SrSn4Te5 in I4; r²SCAN+rVV10; bulk elastic modulus: 37 GPa
WZr₂O₆ in P4₂/nmc; r²SCAN+U; bulk elastic modulus: 221 GPa
K₂F in P3̄m1; r2SCAN; bulk elastic modulus: 12 GPa
BaNd2PdO5 in P4/mbm; r2SCAN; bulk elastic modulus: 134 GPa
TaKSb₂O₆ in P3̄m1; r2SCAN; bulk elastic modulus: 35 GPa
YTaNb2O6 in Cmcm; r2SCAN; bulk elastic modulus: 174 GPa
In₃Zn₂CdLi₃As₃P₃ in Pmm2; r2SCAN; bulk elastic modulus: 61 GPa
MgRuSe4 in P21/c; r2SCAN; bulk elastic modulus: 90 GPa